Q: What does r2SCAN+D3(BJ)+SOC give for Zn$_{2}$AgMg$_{3}$ [P4/mmm, No. 123]?
A: The formation energy is -0.1 eV/atom.

Q: What does HSEsol give for AuPtW [I4mm, No. 107] (on the lattice of WPtNi)?
A: The density of states within about 0.2 eV of the Fermi level is 0.348 states/eV per atom and the mean Fermi velocity is 7.835 10⁵ m/s.

Q: What does r2SCAN+SOC give for TiNbN [P4/nmm, No. 129]?
A: The density of states within about 0.2 eV of the Fermi level is 0.348 states/eV per atom.

Task: estimate the r2SCAN+SOC result for PtLiRbF$_{6}$ [P312, No. 149].
Answer: formation energy -2.4 eV/atom